Calculated properties

## Ba1 S3 Zr1 (C2/m)
r2SCAN+SOC results
remark: doubtful
directional harmonic mean hole mass ⟨1/mh*⟩⁻¹: 0.451 m_0